Task: estimate the GGA-PBEsol result for NiPt5Cu4 (space group P4/mmm).
Answer: density of states within about 0.2 eV of the Fermi level 1.062 states/eV per atom, spin polarisation near the Fermi level -21.35 %, shear modulus (Hill average) 76.41 GPa, Young's modulus (Hill average) 206.5 GPa, elastic constant C11 363.4 GPa and elastic constant C12 154.3 GPa

Task: estimate the M06-SX result for rhombohedral Ag3NO3Se (space group R3c) (+0.5% [1-100] uniaxial strain).
Answer: theoretical band gap 2.17 eV

Task: estimate the GGA-PBEsol result for Na4UO5 (space group I4/m) (+1.5% uniaxial strain along [001]).
Answer: energy relative to the unstrained cell 1.223 meV/atom and uniaxial stress, positive in tension 1.966 GPa

Q: What does GLLB-SC give for monoclinic ScGa2AlN4 (space group Pm) (shear strain of +2.25% between the [100] and [010] directions) (remark: doubtful)?
A: The hole mass (harmonic mean over directions) is 0.791 m_e.

Q: What does LAK give for monoclinic HfTi5Sn2O (space group Cm) (remark: doubtful: it includes the strain energy of another functional's geometry)?
A: The formation energy is -0.79 eV/atom.

Q: What does HSE give for cubic Ba2HfNbO6 (space group Fm-3m) (ε_biax = +1% in the (111) plane)?
A: The density of states within about 0.2 eV of the Fermi level is 0.179 states/eV per atom.

Task: estimate the HSE result for NbWPtCu (space group Pmm2) (at 4 GPa).
Answer: density of states within about 0.2 eV of the Fermi level 0.509 states/eV per atom and mean Fermi velocity 5.160 10⁵ m/s

Task: estimate the GGA-PBEsol result for trigonal BaCd2P2 (space group P-3m1) (ε_biax = -1.5% in the (11-20) plane).
Answer: lowest optical phonon at the zone centre (negative if imaginary) 69.04 cm⁻¹

Q: What does PBE+U give for hexagonal K3LuMn2O7 (space group P63/mmc)?
A: The largest spin moment on one atom is 3.130 μB.

Task: estimate the PBEsol+SOC result for cubic Zn3CuO4 (space group P-43m).
Answer: magnetic moment 0.12 μB/atom

Q: What does r2SCAN+D3(BJ) give for rhombohedral zirconium(IV) selenide (space group R-3m) (lattice fixed to that of SnSe2)?
A: The elastic constant C33 is 30.64 GPa, the elastic constant C44 is 4.38 GPa and the Poisson's ratio (Hill average) is 0.264.

Q: What does GGA-PBEsol give for cubic BaSrScFeO6 (space group F-43m) (remark: not the ground state)?
A: The bulk modulus is 163 GPa.

Q: What does HSE give for NbV4Rh (space group F-43m) (remark: doubtful: it includes the strain energy of another functional's geometry)?
A: The formation energy is -0.07 eV/atom.

Task: estimate the LDA result for stannite Cu2HgGeS4 (space group I-42m) (-1% biaxial strain in the (100) plane).
Answer: energy relative to the unstrained cell 1.025 meV/atom and mean in-plane stress, positive in tension -0.870 GPa

Task: estimate the EAM (force field) result for hexagonal Fe2Mo (space group P63/mmc).
Answer: volume 13.1 Å³/atom

Q: What does GGA-PBEsol give for orthorhombic silicon(IV) oxide (space group Ama2) (under an applied pressure of 16 GPa)?
A: The hole mass (harmonic mean over directions) is 2.692 m_e.

Task: estimate the mBJ result for monoclinic WMoSSe3 (space group Pm) (-0.8% [010] uniaxial strain).
Answer: hole mass (harmonic mean over directions) 0.930 m_e

Task: estimate the LAK result for LuScC3N6 (space group R3).
Answer: median energy of the optical transitions 6.938 eV

Task: estimate the OFR2 result for tetragonal BaCoSn3 (space group I4mm) (shear strain of +3.6% between the [110] and [001] directions).
Answer: theoretical band gap 0.00 eV

Q: What does r2SCAN+rVV10 give for rhombohedral zinc carbodiimide (space group R-3m) (remark: doubtful)?
A: The hole mass (harmonic mean over directions) is 0.874 m_e.

Q: What does GGA-PBEsol give for Ga3Al4N3As4 (space group Imm2)?
A: The density of states within about 0.4 eV of the Fermi level is 0.138 states/eV per atom.

Q: What does GGA-PBEsol give for rhombohedral Ti3TaC2N2 (space group R-3m) (ε_biax = +0.75% in the (10-10) plane)?
A: The lattice constant a is 3.036 Å, the lattice constant c is 29.91 Å, the density is 7.811 g/cm³, the mean distance to the nearest neighbour is 2.136 Å, the shortest distance from Ta to its first shell of neighbours is 2.192 Å and the longest distance from Ta to its first shell of neighbours is 2.199 Å.

Task: estimate the GGA-PBEsol result for orthorhombic Sr2SnSb2 (space group Immm).
Answer: formation energy -0.78 eV/atom

Task: estimate the r2SCAN+D3(BJ) result for ScOI (space group Pmmn).
Answer: density 4.507 g/cm³, mean distance to the nearest neighbour 2.352 Å, lattice constant a 3.705 Å, lattice constant b 3.978 Å, lattice constant c 9.393 Å and mean distance from the I site to its 2 nearest neighbours 2.875 Å

Task: estimate the MACE-MPA-0+D3(BJ) (machine-learned potential) result for rhombohedral BaLaPSe (space group R3m) (remark: without LO-TO splitting).
Answer: highest zone-center phonon 224 cm-1

Q: What does HSE give for rhombohedral LiZnIn2 (space group R-3m)?
A: The bulk modulus is 38 GPa.

Task: estimate the r²SCAN result for Zr2PtNiSi2 (space group R3m).
Answer: elastic Debye temperature 402.0 K

Q: What does r2SCAN-L give for HfTi3O8 (space group Immm) (+1.6% uniaxial strain along [100], other dimensions held)?
A: The theoretical band gap is 2.07 eV.

Task: estimate the HSE06+D3 result for orthorhombic PbH3Br (space group Cmc21) (under an applied pressure of 5 GPa).
Answer: longest distance from Br to its first shell of neighbours 2.969 Å and change in volume -23.52 %

Task: estimate the HSE result for monoclinic BaCa2Ag3O6 (space group C2/m).
Answer: theoretical band gap 0.00 eV

Task: estimate the LDA result for tetragonal Cr5B3 (space group I4/mcm) (shear strain of +1.12% between the [001] and [100] directions).
Answer: density of states within about 0.4 eV of the Fermi level 0.826 states/eV per atom

Q: What does r²SCAN give for tetragonal SnZn4Se5 (space group I4/mmm)?
A: The density of states within about 0.2 eV of the Fermi level is 0.177 states/eV per atom.